DFT results

- Ga3AlO6 (R3): r²SCAN ⟨ħω_LO⟩ 84 meV
- LaTeCl (P4/nmm): r²SCAN+rVV10 ⟨ħω_LO⟩ 23 meV, ε_static (polaron model input) 16.5
- rock-salt MgSe: r²SCAN+rVV10 ⟨ħω_LO⟩ 40 meV, ε_static (polaron model input) 16.3
- tetragonal scheelite VBiO4 (I41/a, #88): r²SCAN ⟨ħω_LO⟩ 51 meV, high-frequency dielectric constant ε∞ used in the polaron model 6.46, ε_static (polaron model input) 74.7